Calculated properties

crystal	space group	system	method	remark	result
β-Si3N4(0001) with 6.0 NH2 and 6.0 NH per nm²	-	reaction N-AlCl2* + NH3 → N-AlCl(NH2)* + HCl (co-reactant's ligand exchange; following N-H* + AlCl3 → N-AlCl2* + HCl; the grafted Al is bonded to one N and two NH2 of the surface), 1.50 nm² cell	rev-vdW-DF2//r2SCAN+rVV10	r2SCAN+rVV10 missed its lab check on barriers	activation energy referenced to an intermediate 0.80 eV; apparent barrier referenced to separated reactants 0.39 eV; reverse barrier from an intermediate 0.88 eV; energetic span of the reaction path, desorption included (largest rise from any state to a later one) 1.68 eV
freestanding ZrO$_2$ membrane with (100) faces and 5 cation layers, derived from the centrosymmetric Pbcn polymorph	-	indexed with a = 5.0 Å, b = 5.6 Å, c = 5.2 Å, no adsorbates	one-shot HSE06 on r2SCAN+rVV10 orbitals and geometries	not checked against measurements; the Pbcn crystal isn't quite a minimum; it may have no barrier to the lower form; only metastable; the k-mesh can miss a band edge	two-surface average ionization energy (IE) 8.05 eV; EA (average of both surfaces) 2.88 eV; theoretical band gap (counting any surface states) 5.17 eV
4H-SiC	P63mc	Y on Si's site, 4H polytype, charge 0, spin 1/2, on the quasi-cubic site of Si, about Cs symmetry, nucleus: Si with 4 C at 1.87 to 1.89 Å, 4.46 Å from the atom with the most spin, mean of 2 alike	DD-PBE0 on HSE06 geometries	-	net spin within the atom's Voronoi cell 0.011 electrons
GaP	F$\bar{4}$3m, #216	S_P at the (110) APB, translated along the interface relative to the ideal geometry, total charge +1	r2SCAN (VASP)	not checked against measurements	segregation energy at the site closest to the fault plane (negative = bound) 0.569 eV; ΔE$_{seg}$ (most favorable site near the fault, negative = segregation favored) -0.057 eV
the gas-phase dissociation InCl2(OEt)⁺ → InCl2⁺ + OEt	-	-	ωB97M-V//ωB97X-D3(BJ)	not checked against measurements; a structure keeps a stray imaginary mode; the ion is at best metastable	0 K dissociation energy 1.62 eV
Si	-	complex formed by a lattice vacancy and an interstitial fluorine atom, charge -1, Cs symmetry, local vibrational mode: the only one, mainly a stretch of Si-F	r2SCAN	the ground state's spin is unsure	²⁸Si→³⁰Si isotope shift of the harmonic frequency for one Si atom 1.62 Å from the defect's F -10.9 cm⁻¹
α-cristobalite SiO$_2$(101) slab bearing 4.9 single silanols (≡Si-OH) per square nanometer of surface	-	band of the twist of CH2 bonded to C and Si (mixed with the rock of CH3 bonded to C; the lower in wavenumber of 2 such; one mode per cell) at the reacting site after the step O-H* + Si(nPr)(OMe)3 → O-Si(nPr)(OMe)2* + MeOH, simulation cell of 1.6 nm²	rev-vdW-DF2	such values missed their lab check in r2SCAN+rVV10; the product may have lower forms	harmonic vibrational wavenumber ν̃ 988 cm⁻¹
Pd on Pt's site beside a vacancy of Se in free-standing monolayer 1T-PtSe2	-	-	rev-vdW-DF2	not checked against measurements	formation energy when neutral (from fcc Pd, fcc Pt and solid Se) 1.98 eV